Calculated properties

With PBEsol, we obtain for CdMg₂O₃ (#12) (biaxial ε_∥ = -0.75%, (100) plane) a longest distance from Cd to its first shell of neighbours of 2.346 Å and a strain normal to the (100) plane of 0.647 %.